First-principles data

HSE06 predicts that a neutral missing Mg atom in orthorhombic Mg2Ag5Cu (Pbam) (periodic cell with 32 atoms) has a density of states N(E) averaged over approximately EF ± 0.4 eV of 0.248 states/eV per atom.

PBEsol predicts that Pt2Ni3GeSi3 (Amm2) has a density of states N(E) averaged over approximately EF ± 0.4 eV of 0.372 states/eV per atom.

PBEsol predicts that a neutral Nb vacancy (next to 4 C and 2 N) in TiNb3C2N2 (I4/mmm) (32-atom cell) has a density of states N(E) averaged over approximately EF ± 0.4 eV of 0.340 states/eV per atom.

r2SCAN gives a neutral missing Mo atom (next to 7 Nb and 1 Ti) in orthorhombic TiNb5Mo6 (Immm) (periodic cell with 24 atoms) a density of states N(E) averaged over approximately EF ± 0.4 eV of 0.931 states/eV per atom.

HSE06+D3(BJ) predicts that P on the S site (site 3 of 4) in hexagonal NbS2 (P-6m2) (1 in every 24 substituted) (remark: doubtful: the cell isn't fully relaxed) has a density of states N(E) averaged over approximately EF ± 0.4 eV of 0.555 states/eV per atom.

vdW-DF3-opt2 gives orthorhombic Ti6NbBi (Amm2) a density of states N(E) averaged over approximately EF ± 0.4 eV of 1.230 states/eV per atom.

r2SCAN+rVV10 gives Co on the Pd site in tetragonal MgTiPdIn (P4mm) (dopant: Co, 12.5%) a density of states N(E) averaged over approximately EF ± 0.4 eV of 0.681 states/eV per atom.

LDA predicts that a neutral missing Te atom (site 2 of 2) in triclinic La6Sb2AsTe3 (P-1) (periodic cell with 36 atoms) has a density of states N(E) averaged over approximately EF ± 0.4 eV of 0.466 states/eV per atom.

r2SCAN predicts that La8RhGe5 (I-4) has a density of states N(E) averaged over approximately EF ± 0.4 eV of 0.484 states/eV per atom.

r2SCAN+SOC gives a neutral missing Mg atom in tetragonal MgZrGa6 (P4/mmm) (periodic cell with 32 atoms) a density of states N(E) averaged over approximately EF ± 0.4 eV of 0.346 states/eV per atom.

vdW-DF3-opt1 gives a neutral Y-on-Ir antisite in cubic SrYIr4 (F-43m) (periodic cell with 24 atoms) a density of states N(E) averaged over approximately EF ± 0.4 eV of 0.715 states/eV per atom.

GAM predicts that La substituting for Y (8-fold site) in Y3Pd2Ga (P4/mmm) (1 in 12) has a density of states N(E) averaged over approximately EF ± 0.4 eV of 0.741 states/eV per atom.

r2SCAN+SOC gives monoclinic Ta7Mo (P2/m) a density of states N(E) averaged over approximately EF ± 0.4 eV of 1.162 states/eV per atom.

r2SCAN gives a neutral missing Nb atom in rhombohedral Mg4ZrNb3N8 (R-3m) (periodic cell with 32 atoms) a density of states N(E) averaged over approximately EF ± 0.4 eV of 0.151 states/eV per atom.

r2SCAN+SOC predicts that orthorhombic In3Ag5 (Amm2) has a density of states N(E) averaged over approximately EF ± 0.4 eV of 0.254 states/eV per atom.

HSE06 gives Ta on the Nb site (12-fold site) in monoclinic Nb2B3 (C2/c) (1 in every 20 substituted) a density of states N(E) averaged over approximately EF ± 0.4 eV of 0.241 states/eV per atom.

r2SCAN+SOC gives P substituting for N (site 1 of 3) in Hf6CN5 (R-3) (1 in 20) a density of states N(E) averaged over approximately EF ± 0.4 eV of 0.210 states/eV per atom.

r2SCAN predicts that a neutral missing N atom (next to 3 Hf and 3 Zr) in rhombohedral Hf2Zr2N3 (R3m) (periodic cell with 28 atoms) (remark: doubtful: the average over energy may be far from the value at the Fermi level itself, and can even change the other way) has a density of states N(E) averaged over approximately EF ± 0.4 eV of 0.450 states/eV per atom.

PBEsol gives the neutral Cu self-interstitial in rhombohedral Cu4GaP10 (R3m) (periodic cell with 30 atoms) a density of states N(E) averaged over approximately EF ± 0.4 eV of 0.222 states/eV per atom.

optB88-vdW gives Sn on the Sb site in hexagonal Sc4CuC2Sb (P-6m2) (1 in every 4 substituted) (remark: doubtful: the cells may differ in a second way, such as a distortion that only some of them made, so their differences needn't come from the stated change) a density of states N(E) averaged over approximately EF ± 0.4 eV of 0.503 states/eV per atom.

HSE06 gives a neutral Ag-on-Pb antisite in tetragonal Cs2AgPbCl6 (I4/m) (periodic cell with 40 atoms) a density of states N(E) averaged over approximately EF ± 0.4 eV of 0.168 states/eV per atom.

GAM gives TiW2AlC2 (P63/mmc) a density of states N(E) averaged over approximately EF ± 0.4 eV of 0.438 states/eV per atom.

MS0 predicts that Ag on the In site (4-fold site) in orthorhombic MgLa2Zn4In3 (C222) (1 in every 9 substituted) has a density of states N(E) averaged over approximately EF ± 0.4 eV of 0.443 states/eV per atom.

r2SCAN predicts that tetragonal V2Ru3 (I4/mmm) has a density of states N(E) averaged over approximately EF ± 0.4 eV of 0.797 states/eV per atom.

WC predicts that B on the O site in cubic perovskite BaFeO3 (1 in every 24 substituted) has a density of states N(E) averaged over approximately EF ± 0.4 eV of 0.298 states/eV per atom and a spin polarization around the Fermi energy of -47.04 %.

vdW-DF-C09 gives Ta on the Nb site in tetragonal Ti4NbAl11 (P4mm) (1 in every 4 substituted) a density of states N(E) averaged over approximately EF ± 0.4 eV of 0.433 states/eV per atom.

PBEsol predicts that Y3WO7 (C2221) has a density of states N(E) averaged over approximately EF ± 0.4 eV of 0.269 states/eV per atom.

HSE06 predicts that a neutral Mg-on-La antisite (site 2 of 2) in tetragonal MgLa2Y (I-4m2) (periodic cell with 36 atoms) has a density of states N(E) averaged over approximately EF ± 0.4 eV of 1.204 states/eV per atom.

HSE06+D3(BJ) predicts that HfTiTe4 (P2/m) (remark: doubtful) has a density of states N(E) averaged over approximately EF ± 0.4 eV of 0.222 states/eV per atom.

vdW-DF-cx predicts that the neutral Ga self-interstitial in tetragonal Ba2Ga7Sn (P-4m2) (periodic cell with 30 atoms) has a density of states N(E) averaged over approximately EF ± 0.4 eV of 0.309 states/eV per atom.

PBEsol predicts that Ge substituting for In in La6In2NO (Fm-3m) (1 in 8) has a density of states N(E) averaged over approximately EF ± 0.4 eV of 0.580 states/eV per atom.

PBEsol gives Sb on the Sn site (site 1 of 3) in hexagonal TiFe6Sn6 (P6/mmm) (1 in every 18 substituted) (remark: not the ground state) a density of states N(E) averaged over approximately EF ± 0.4 eV of 0.862 states/eV per atom, a spin polarization around the Fermi energy of -26.90 %, a total spin magnetic moment of the cell of 38.86 μB and a maximum site-projected spin moment of 2.152 μB.